Calculated properties

Al3PAs2 (P63mc), -1% uniaxial strain along [1-100]
functional: HSE06 hybrid DFT
calculated energy band gap: 2.22 eV

NbMoN (P4/nmm)
functional: HSE06 hybrid DFT
DOS near EF (about ±0.2 eV): 0.248 states/eV per atom
Hill shear modulus: 191.4 GPa
VRH-averaged elastic modulus E: 479.3 GPa
elastic constant C11: 615.4 GPa
elastic constant C12: 208.7 GPa
elastic constant C13: 169.5 GPa